Simulation summary

With HSE06-D3(BJ)//r2SCAN+rVV10 with a CCSD(T) cluster correction, we obtain for the reaction GeH3(g) + H* → GeH4(g) (abstraction by a radical) at a surface Ge atom next to Si on H-terminated Si(001)-(2×1) (simulation box cross-sectional area: 2.36 nm2) (remark: r2SCAN+rVV10 missed its lab check on barriers; a barrierless path may exist) a transition-state energy above the adsorbed reactants of 0.09 eV, an energy of the transition state with respect to the infinitely separated reactants of -0.21 eV, a reverse barrier height measured from the adsorbed product state of 0.54 eV and an overall energy barrier including desorption (largest rise from any state to a subsequent one) of 0.20 eV. Calculations on the etch step (*Ge)GeH2(OH) + HF(g) → *GeH + GeH2F(OH)(g) (HF breaking the last Ge-Ge back bond) on H/Ge(111) at a coverage of one H on every top-layer Ge atom (simulation box with 1.25 nm² in-plane area) with r2SCAN+rVV10 (remark: this method missed its lab check on barriers) yield an intrinsic activation barrier (referenced to the adsorbed reactants) of 1.94 eV, an E_TS (relative to separated reactants) of 1.39 eV and an activation energy of the reverse reaction starting from the adsorbed products of 1.73 eV. Calculations on the reaction Si-H* + WCl5 → Si-WCl4* + HCl (ligand exchange on a hydrogen-ended surface) on H-terminated Si(100)-(2×1) with one H per dimer atom (simulation box cross-sectional area: 1.18 nm2) with RPBE//r2SCAN+rVV10 (remark: not checked against measurements) yield a transition-state energy above the adsorbed reactants of 1.21 eV, an energy of the transition state with respect to the infinitely separated reactants of 1.70 eV, a reverse barrier height measured from the adsorbed product state of 0.30 eV and an overall energy barrier including desorption (largest rise from any state to a subsequent one) of 1.70 eV. Calculations on the reaction O-Fe(acac)2* + H2O → O-Fe(OH)(acac)* + Hacac (co-reactant's ligand exchange; following O-H* + Fe(acac)3 → O-Fe(acac)2* + Hacac; the grafted Fe is bonded to one O of the surface) on α-cristobalite SiO2(101) surface with a single-silanol density of 4.9 nm⁻² (slab model with a 1.63 nm² lateral cell) with rev-vdW-DF2//r2SCAN+rVV10 (remark: r2SCAN+rVV10 missed its lab check on barriers; a higher saddle may lie on the way; a lower path may exist) yield a transition-state energy relative to the adsorbed state of 0.90 eV, a TS energy vs. separated reactants of 0.12 eV, a reverse reaction barrier relative to the adsorbed product state of 0.04 eV and an overall energy barrier including desorption (largest rise from any state to a later one) of 1.39 eV.